## monoclinic calcium magnesium tin chloride Ca₂MgSnCl₈ (P2/m, No. 10)
r2SCAN+rVV10 results
electrons per atom (filled shells, Sn 5s): 2.0
band centre from the valence band top (filled shells, Sn 5s): -4.49 eV
electrons per atom (filled shells, Sn 5p): 1.3
electrons per atom (filled shells, Cl 3p): 5.7
band centre from the valence band top (filled shells, Cl 3p): -2.71 eV

## trigonal lithium mercury gallium fluoride LiHgGaF₆ (P3̄1c, No. 163)
DFT (r2SCAN) results
electrons per atom (filled shells, Hg 5d): 9.9
band centre from the valence band top (filled shells, Hg 5d): -3.22 eV
electrons per atom (filled shells, Ga 4s): 0.4
band centre from the valence band top (filled shells, Ga 4s): -5.61 eV
electrons per atom (filled shells, Ga 4p): 0.5
band centre from the valence band top (filled shells, Ga 4p): -3.52 eV

## triclinic C₁₂H₁₄BrCuN₂ (P1̄, No. 2)
r2SCAN+rVV10 results
electrons per atom (filled shells, C 2p): 2.7
band centre from the valence band top (filled shells, C 2p): -6.05 eV
electrons per atom (filled shells, Br 4p): 5.7
band centre from the valence band top (filled shells, Br 4p): -2.09 eV

## Ba2MgZn4Sn3 (P-4m2)
DFT (r2SCAN) results
electrons per atom (filled shells, Ba 5p): 6.0
band centre from the Fermi level (filled shells, Ba 5p): -13.73 eV
electrons per atom (filled shells, Zn 3d): 10
band centre from the Fermi level (filled shells, Zn 3d): -7.51 eV
electrons per atom (filled shells, Sn 5s): 1.7
band centre from the Fermi level (filled shells, Sn 5s): -7.47 eV

## RuAl8 (I4/mmm)
DFT (r2SCAN) results
electrons per atom (filled shells, Ru 4d): 7.6
band centre from the Fermi level (filled shells, Ru 4d): -2.69 eV
electrons per atom (filled shells, Al 3p): 2.1
band centre from the Fermi level (filled shells, Al 3p): -4.51 eV

## orthorhombic intermetallic La₂IrCu₃ (Fmmm, No. 69)
DFT (r2SCAN) results
electrons per atom (filled shells, La 5d): 2.2
band centre from the Fermi level (filled shells, La 5d): -2.61 eV
electrons per atom (filled shells, La 4f): 0.2
band centre from the Fermi level (filled shells, La 4f): -2.10 eV
electrons per atom (filled shells, Ir 5d): 8.2
band centre from the Fermi level (filled shells, Ir 5d): -2.39 eV

## tetragonal intermetallic Ca₂Ir₄InSn₃ (P4̄m2, No. 115)
DFT (r2SCAN) results
electrons per atom (filled shells, Sn 5s): 1.4
band centre from the Fermi level (filled shells, Sn 5s): -8.15 eV
electrons per atom (filled shells, Sn 5p): 2.9
band centre from the Fermi level (filled shells, Sn 5p): -3.61 eV

## orthorhombic intermetallic MnPt₅Zn₆ (Cmmm, No. 65)
DFT (r2SCAN) results
electrons per atom (filled shells, Mn 3d): 5.6
band centre from the Fermi level (filled shells, Mn 3d): -3.29 eV
electrons per atom (filled shells, Pt 5d): 9.3
band centre from the Fermi level (filled shells, Pt 5d): -3.50 eV
electrons per atom (filled shells, Zn 3d): 10
band centre from the Fermi level (filled shells, Zn 3d): -7.51 eV

## cubic cobalt scandium telluride CoScTe (F4̄3m, No. 216)
DFT (r2SCAN) results
electrons per atom (filled shells, Co 3d): 8.2
band centre from the valence band top (filled shells, Co 3d): -1.20 eV
electrons per atom (filled shells, Sc 3d): 2.1
band centre from the valence band top (filled shells, Sc 3d): -2.05 eV
electrons per atom (filled shells, Te 5s): 1.6
band centre from the valence band top (filled shells, Te 5s): -12.75 eV

## orthorhombic K₄P₂Se₆·4H₂O (Cmce, No. 64)
DFT (r2SCAN) results
electrons per atom (filled shells, O 2p): 5.0
band centre from the valence band top (filled shells, O 2p): -5.33 eV
electrons per atom (filled shells, Se 4p): 4.6
band centre from the valence band top (filled shells, Se 4p): -1.44 eV

## rhombohedral CrGeTe₃ (R3̄, No. 148)
r2SCAN+rVV10 results
electrons per atom (filled shells, Cr 3d): 4.8
band centre from the valence band top (filled shells, Cr 3d): -1.99 eV
electrons per atom (filled shells, Ge 4s): 1.4
band centre from the valence band top (filled shells, Ge 4s): -9.19 eV
electrons per atom (filled shells, Ge 4p): 2.5
electrons per atom (filled shells, Te 5s): 1.8

## Mg3Ir2P2 (Cmcm)
DFT (r2SCAN) results
electrons per atom (filled shells, Ir 5d): 8.3
band centre from the Fermi level (filled shells, Ir 5d): -3.11 eV
electrons per atom (filled shells, P 3p): 4.1
band centre from the Fermi level (filled shells, P 3p): -4.65 eV

## tetragonal intermetallic BaRhIn₆ (P4/mmm, No. 123)
DFT (r2SCAN) results
electrons per atom (filled shells, In 5p): 2.1
band centre from the Fermi level (filled shells, In 5p): -2.95 eV

## monoclinic GeS₅Y₆ (C2/m, No. 12)
DFT (r2SCAN) results
electrons per atom (filled shells, Y 4d): 2.1
electrons per atom (filled shells, Ge 4s): 1.3
band centre from the Fermi level (filled shells, Ge 4s): -8.91 eV
electrons per atom (filled shells, Ge 4p): 3.2
band centre from the Fermi level (filled shells, Ge 4p): -2.29 eV
electrons per atom (filled shells, S 3p): 4.7

## rhombohedral FeO₂₄P₆Ti₃ (R3, No. 146)
r2SCAN+U results
electrons per atom (filled shells, O 2p): 4.9
band centre from the valence band top (filled shells, O 2p): -2.87 eV

## orthorhombic intermetallic Fe₆GaAl (Cmmm, No. 65)
DFT (r2SCAN) results
electrons per atom (filled shells, Fe 3d): 6.8
band centre from the Fermi level (filled shells, Fe 3d): -2.63 eV
electrons per atom (filled shells, Ga 4s): 1.3
band centre from the Fermi level (filled shells, Ga 4s): -7.56 eV
electrons per atom (filled shells, Ga 4p): 2.7
band centre from the Fermi level (filled shells, Ga 4p): -4.03 eV